Calculated properties

Within rev-vdW-DF2, Nb3S2 (I4/mmm, no. 139) is found to have a depth of a free layer's highest filled level below the vacuum's of 4.31 eV, a step in the vacuum level across a free layer of 0.00 eV, a calculated excess of a free layer's band gap over the crystal's of 0.00 eV, a net moment of a free layer of 0 μB per nm² and an exfoliation energy of 33.1 meV/Å².